First-principles data

Q: What does r2SCAN give for BaCa2Ag9 (R-3m)?
A: The real part of the relative permittivity at 633 nm is -13 and the imaginary part of the dielectric function at 633 nm is 6.2.

Q: What does r2SCAN give for LuCdSn (I4/mmm)?
A: The mean atoms-in-molecules (AIM) charge on Lu is 1.51 e, the mean atoms-in-molecules (AIM) charge on Cd is -0.18 e and the mean atoms-in-molecules (AIM) charge on Sn is -1.33 e.